compound  symmetry  theory  result
KBa2InI6  R3  r²SCAN+rVV10  nearest neighbours (Ba–I) 3.41 Å; nearest neighbours (K–I) 3.45 Å; nearest neighbours (In–I) 3.46 Å
HfI4  C2/c  r²SCAN+rVV10  nearest neighbours (Hf–I) 2.70 Å
NaPuWO4(SO4)  #82  r²SCAN  nearest neighbours (S–O) 1.49 Å; nearest neighbours (W–O) 1.78 Å; nearest neighbours (Pu–O) 2.39 Å; nearest neighbours (Na–O) 2.48 Å
Mg3Zr2Cu4  P-3m1  r²SCAN  nearest neighbours (Cu–Cu) 2.51 Å; nearest neighbours (Zr–Cu) 2.65 Å; nearest neighbours (Mg–Cu) 2.66 Å
Rb2KVH6  #225  r²SCAN  nearest neighbours (V–H) 1.81 Å; nearest neighbours (K–H) 2.58 Å; nearest neighbours (Rb–H) 3.13 Å
CuAgAu2  Pmm2  r²SCAN  nearest neighbours (Ag–Au) 2.77 Å; nearest neighbours (Cu–Au) 2.80 Å
Mg3PtIn  #12  r²SCAN  nearest neighbours (Mg–Pt) 2.64 Å; nearest neighbours (Pt–In) 2.74 Å
Na2BaCrO4  I-42m  r²SCAN+U  nearest neighbours (Cr–O) 1.78 Å; nearest neighbours (Na–O) 2.26 Å; nearest neighbours (Ba–O) 2.81 Å
KYCoBr6  #5  r²SCAN+U+rVV10  nearest neighbours (Co–Br) 2.62 Å; nearest neighbours (Y–Br) 2.79 Å; nearest neighbours (K–Br) 3.22 Å
K3Mg2SnCl9  #164  r²SCAN+rVV10  nearest neighbours (Mg–Cl) 2.45 Å; nearest neighbours (Sn–Cl) 2.75 Å; nearest neighbours (K–Cl) 3.39 Å
CaSc5Au6  #71  r²SCAN  nearest neighbours (Sc–Au) 2.85 Å; nearest neighbours (Ca–Au) 3.06 Å
CaGd2Cu2Al7  #166  r²SCAN  nearest neighbours (Cu–Al) 2.53 Å; nearest neighbours (Al–Al) 2.72 Å; nearest neighbours (Ca–Cu) 3.19 Å; nearest neighbours (Gd–Al) 3.22 Å